Computed values

When BiP (bismuth phosphide) (C2/m) is calculated with r2SCAN+rVV10, the average Bader charge of Bi is 0.26 e and the average Bader charge of P is -0.26 e.